Computed values

We ran PBE0-D3(BJ)//ωB97X-D3(BJ) on the gas-phase dissociation RuF2Cl2 → RuFCl2 + F (remark: not checked against measurements; a ground state's spin is unsure) and found that its bond dissociation energy at 0 K is 3.09 eV.
We ran PBE0-D3(BJ)//ωB97X-D3(BJ) on the gas-phase dissociation Si(vinyl)Cl → SiCl + C2H3 (remark: not checked against measurements) and found that its bond dissociation energy at 0 K is 3.50 eV.
We ran LAK on r2SCAN geometries on an O atom (bonded to 2 In and 2 Zn at 1.99 to 2.09 Å) in a-InGaZnO4 obtained at a quenching rate of 270 K ps⁻¹ (pristine structure from quench run 3) (remark: such values missed their lab check; a learned potential made the glass) and found that its quadrupole coupling C_Q of ¹⁷O is -2.10 MHz.
We ran scalar-relativistic MP2 on an isolated pair of neutral Ga and Nb atoms (lowest electronic state found, relative to the separate atoms) (remark: not checked against measurements; less sure, as one determinant describes the pair poorly) and found that its interaction energy (1.5 Å apart) is 15.94 eV, its interaction energy (1.6 Å apart) is 9.851 eV and its interaction energy (1.8 Å apart) is 3.005 eV.
When the 4-cation-layer CeO2(111) slab (fluorite, Fm-3m) in vacuum (clean surface) is calculated with one-shot HSE06 on r2SCAN+rVV10 orbitals and geometries (remark: this method missed its lab check; the k-mesh can miss a band edge), the ionisation energy (from the bulk band edge, mean of both faces) is 7.21 eV.
We ran rev-vdW-DF2 on HF* → F* + H* on Si-terminated CoSi2(111) (remark: this method missed its lab check) and found that its activation barrier from the adsorbed reactant is 0.31 eV and its energy of the transition state relative to the gas-phase reactant is 0.08 eV.
We ran transition-state theory on rev-vdW-DF2//r2SCAN+rVV10 on the reaction AlMe2(OiPr) → AlMe(OiPr)* + Me* (AlMe2(OiPr) = isopropoxodimethylaluminium) at a full inhibitor layer of (dimethylamino)trimethylsilane (bound by SiMe3(NMe2) → SiC5H14N* + ½ H2; 2.0 per nm²) on bare W(110) (1.48 nm² cell, gas at 10 Pa) (remark: not checked against measurements; from a constrained structure, not a true saddle; the top may be a constrained point on the way into the layer; with estimated vibrations) and found that its Arrhenius activation energy of the reaction from the adsorbed state (250 °C) is 0.73 eV, its log10 of the rate constant of the reaction from the adsorbed state in s⁻¹ (250 °C) is 5.0, its log10 of the reverse rate constant in s⁻¹ (250 °C) is -0.1 and its log10 of the forward rate per site in s⁻¹, ignoring the reverse reaction (250 °C) is -4.7.
When an isolated slab with 5 metal-atom layers built from bulk P42/nmc HfO2 in the (101) orientation (indices for (a, b, c) = (3.6, 3.6, 5.2) Å, 3 H2O(ads) per 45 Å² on each side) is calculated with r2SCAN+rVV10 (remark: not checked against measurements; it may have no barrier to the lower form; only metastable), the effective coordination number in cation layer 1 (counted from the surface, mean of both faces) is 6.0, the effective coordination number in cation layer 2 (counted from the surface, mean of both faces) is 6.3 and the effective coordination number in cation layer 3 (counted from the surface, mean of both faces) is 6.4.
We ran r2SCAN meta-GGA on a zinc–carbon defect pair (Zn_{Si}–C_{Si}) in Si (charge state -1, Cs symmetry, close to C3v) and found that its mean distance from C to 3 Si neighbours (for the defect's C, 64-site cell, one k-point) is 1.955 Å and its net spin moment is 1 μB.
We ran ωB97M-V//r2SCAN+rVV10 on the reaction O-H* + Hf(NMe2)4 → O-Hf(NMe2)3* + HNMe2 (Hf(NMe2)4 = tetrakis(dimethylamido)hafnium) at a full inhibitor layer of bis(dimethylamino)dimethylsilane (bound by SiMe2(NMe2)2 + H* → SiC4H12N* + C2H7N; 1.8 per nm²) on amorphous Al2O3 with 7.2 OH per nm² (1.11 nm² cell) (remark: not checked against measurements; one patch of a glass that a learned potential made; the slab has a lower form; the top may be a constrained point on the way into the layer) and found that its transition-state energy (relative to the separated reactants) is -0.51 eV and its activation barrier (from the adsorbed state) is 0.21 eV.
When the gas-phase reaction Ir(hfac)(cod) + H2 → IrH(cod) + Hhfac (cod: 1,5-cyclooctadiene, hfac: hexafluoroacetylacetonato) is calculated with transition-state theory on ωB97M-V//PBE0-D3(BJ) (remark: not checked against measurements; the saddle lies below the separated products; oxidative addition wasn't searched), the log10 of the rate per molecule in s⁻¹ under 100 Pa of the co-reactant (200 °C) is -11.5, the log10 of the rate per molecule in s⁻¹ under 100 Pa of the co-reactant (300 °C) is -7.5 and the log10 of the rate per molecule in s⁻¹ under 100 Pa of the co-reactant (400 °C) is -4.7.
When Al at the Σ5 (210)[001] symmetric tilt grain boundary of Rh (fcc) (substitutional at Rh site, 6.19 solute atoms/nm²) is calculated with LAK + Landauer transport (remark: the same calculation in r2SCAN missed its lab check on pure metals' clean boundaries; may not be converged), the specific resistance added to the clean boundary's is 0.453 fΩ m², the specific resistance is 0.755 fΩ m², the mean electron reflection probability is 64.2 % and the Landauer conductance per area is 0.8500 ×10¹⁵ S/m².
We ran r2SCAN-D4/SMD//B3LYP-D4 on the aqueous cleavage of the Ge-O bond of Ge(OH)2F-OGe(OH)3 (a cluster model of GeO2) by HF with H3O⁺ (3 further explicit waters, etchant at 1 mol/L, its parts already together, associative path) (remark: this method missed its lab check; no saddle was found, so a constrained structure stands in for it) and found that its Gibbs energy of the third transition state relative to the separated reactants (Ge-O breaks, 25 °C) is 23.7 kJ/mol.
We ran DFT-LDA on CuInP2S6-type monolayer CuInP2S6 (at -2% biaxial strain, in a form with the mobile ion in the middle plane, moved towards the other metal, on the polar form's lattice) (remark: not checked against measurements) and found that its energy relative to the polar form is 166.15 meV per 10-atom cell.
When Si substituting for Al at the coincidence interface of Al-terminated θ-CuAl2(001) with TiN(001) (area per solute 0.72 nm², supercell with 1:4 surface cells, rotation angle 0°, in-plane strains in TiN of 0.3% and 0.3%) is calculated with RPBE (remark: the same calculation in r2SCAN missed its lab check; an idealized interface, with no sites tried inside the TiN), the Rice-Wang change in the work of separation per solute atom (negative if embrittling) (solute on the CuAl2 fracture surface) is -0.23 eV.
We ran ωB97M-V//r2SCAN+rVV10 on tBuOH adsorbed on bare anatase TiO2(101) (undissociated, 0.86 molecules/nm²) and found that its adsorption energy (negative if bound) is -1.32 eV.